When Au_{Zn} in ZnInGaO4 (R3m) (ordered model, charge +1) is calculated with PBEsol (partly with r²SCAN force constants) + T-matrix (remark: not checked against measurements; the defect's scattering is probably a little low; a weak resonance can come from the cell's size; the real, disordered material conducts heat much less well), the resonant frequency of phonon–defect scattering is 1.9 THz. When the reaction [C2H3O2]* + HfCl4 → Cl* + [C2H3O2]HfCl3 at a full inhibitor layer of acetic acid (bound by AcOH + OH* → C2H3O2* + H2O; 3.4 per nm²) on amorphous SiO2 with 4.1 OH per nm² (1.45 nm² cell, gas at 10 Pa) is calculated with transition-state theory on HSE06-D3(BJ)//r²SCAN+rVV10 (remark: not checked against measurements; an unconfirmed saddle; one patch of a glass that a learned potential made; the slab has a lower form; with estimated vibrations), the log10 of the surface reaction rate constant relative to the adsorbed state, k in s⁻¹, T = 250 °C is -0.1. We ran DFT (r2SCAN) on ZrO2:Be (Pca2₁, 6.25% cation-site substitution, 3.12% of O sites vacant for charge balance) (stress-free, one quasi-random Zr30Be2O62 cell, single domain, axis 1 the long one and 3 along the polarization as counted from fluorite) (remark: not checked against measurements) and found that its C11 is 319 GPa, its C22 is 345 GPa, its C33 is 347 GPa, its C23 is 116 GPa, its C13 is 94 GPa and its C12 is 121 GPa. When CH3CHCH* dissociation to CH3CCH* + H* at the (10-15) surface of ruthenium is calculated with r²SCAN+rVV10//rev-vdW-DF2 (remark: not checked against measurements), the reaction energy relative to isolated adsorbed species, without coadsorbate interactions is -0.75 eV. We ran r²SCAN+rVV10 on C2H2 on an initially clean (110) surface of NiAl (coverage 1.08 per nm², intact) and found that its closest bonding distance of adsorbate C to surface Ni is 2.08 angstrom, its closest bonding distance of adsorbate C to surface Al is 2.01 angstrom, its largest change in C-C bond length on adsorption is 0.194 angstrom and its largest Δr(C–H) upon adsorption is 0.032 angstrom. When the reaction Mo(CO)* → Mo* + CO* on Mo(111) is calculated with rev-vdW-DF2 (remark: this method puts whole depositions too far uphill), the reaction energy relative to isolated adsorbed species, without coadsorbate interactions is -0.26 eV. When dissociative electron attachment to gas-phase Mo(C2H4) giving Mo⁻ + C2H4 is calculated with PBE0-D3(BJ)//ωB97X-D3(BJ) (remark: not checked against measurements), the thermochemical threshold at 0 K is 0.53 eV. We ran DFT (r2SCAN) on (Gd, Nb) co-doped monoclinic HfO2 (P21/c) with 3.12% Gd and 3.12% Nb on the cation sites (stress-free, one quasi-random Hf30GdNbO64 cell) and found that its orientationally averaged static dielectric constant, clamped cell is 18.2, its lowest principal clamped static permittivity ε^S is 14.9, its median principal value of the static relative permittivity tensor, constant strain is 18.9 and its largest principal static dielectric constant at fixed strain is 20.8.